When Ni_Ru (site 1 of 3) in Ru3Ta2Si2 (R3m) (1/12 substitution) is calculated with DFT-PBEsol (remark: doubtful: the moment doesn't fit the electron count, so bands are partly filled on this k-mesh), the net spin moment of the cell is 1.432 μB and the largest spin moment on one atom is 0.335 μB.
When Al2CuPSe2 (F222) is calculated with DFT-PBEsol (remark: doubtful: it relaxed to a cell whose proportions differ from the given one's by over 8%), the mean electron mass is 0.22 m_e.
We ran r²SCAN+D3(BJ)-ATM on CuPdHf4(1 1 0) surface (P4/mmm) (4.5 Å thick) and found that its density of states within about 0.2 eV of the Fermi level is 1.162 states/eV per atom.
When Al6Cu2AgNi (Cm) is calculated with optPBE-vdW (remark: doubtful: it includes the strain energy of another functional's geometry), the energy of formation is -0.2 eV/atom.
We ran DFT-r2SCAN on Bi_Te (site 3 of 5) in Sn2Pb4STe5 (P3m1) (1/20 substitution) and found that its lattice constant a is 4.509 Å, its lattice constant c is 22.17 Å, its mean distance from the doped site to its 6 nearest neighbours is 3.191 Å and its change in volume per atom is -1.193 %.
We ran DFT-HSE06 on Cd6SSe4Te(1 0 0) surface (C2) (6.5 Å thick) and found that its ionization energy is 6.1 eV.
When double perovskite OsScCa2O6(0 1 0) surface (5.6 Å thick) is calculated with DFT-r2SCAN (remark: not the ground state), the largest spin moment on one atom is 1.389 μB.
We ran PET-OMat-S (machine-learned potential) on Bi_Pd in L12 Cu3Pd (1/8 substitution) and found that its substitution energy is 1.5 eV.